Calculated properties

With ωB97M-V/SMD//B3LYP-D4, we obtain for the second intermediate in the aqueous cleavage of the Si-Si bond of SiH(OH)2-SiH3 (a cluster model of silicon) by HF with H3O⁺ (3 further explicit waters, etchant at 1 mol/L, its parts already together, associative path; at this point: with the bond broken and a new group on the center) an intrinsic atomic orbital charge on the central Si of 1.76 e, an intrinsic atomic orbital charge on the leaving Si of -0.21 e and a Si-F Wiberg bond order (new bond) of 0.63.

Calculations on an O atom (neighbours Ga at 1.83 Å (which has 4 O), Ga at 1.96 Å (6 O), In at 2.16 Å (6 O)) in amorphous In-Ga oxide (In:Ga = 2:1) (defect-free, quenched sample 2, 1 eV broadening, energy scale calibrated to ZnO's measured peak) with r2SCAN with half a core hole (remark: not checked against measurements; a learned potential made the glass) yield a peak cross-section of the O K-edge absorption (1st of 3 peaks) of 1.27 Mb, a peak cross-section of the O K-edge absorption (2nd of 3 peaks) of 0.94 Mb and a peak cross-section of the O K-edge absorption (3rd of 3 peaks) of 0.96 Mb.

Calculations on the aqueous cleavage of the Si-Si bond of SiH(NH2)2-SiH3 (a cluster model of silicon-rich nitride) by HF (3 further explicit waters, etchant at 1 mol/L, associative path) with r2SCAN-D4/SMD//B3LYP-D4 (remark: this method missed its lab check; the change with temperature is unreliable; probably overstates the barrier, as another protonated group would leave first) yield a log10 of the Eyring rate per bond in s⁻¹ (80 °C, 1 mol/L of etchant) of 5.1.

Calculations on the Cd-Fe pair (CdGa–FeGa) in gallium mononitride (charge -1, spin 5/2, about Cs symmetry, nucleus: Ga with 4 N at 1.94 to 1.95 Å, 3.17 Å from the atom with the most spin, mean of 2 alike, the lower in isotropic coupling's size of 2 such) with r2SCAN on HSE06 geometries yield a quadrupole coupling eQVzz/h of ⁶⁹Ga of 2.50 MHz and a net spin on the atom (in its Voronoi cell) of 0.009 electrons.